DFT-r2SCAN run on beta-diniobium carbide (P-31m, #162), Ti-for-Nb substitution, 1 out of 18 finished: substitutional energy = -0.08 eV
DFT-HSE06 run on V2W (Fd-3m, #227), Mn-for-vanadium substitution, 1 out of 16 finished: substitutional energy = 1.95 eV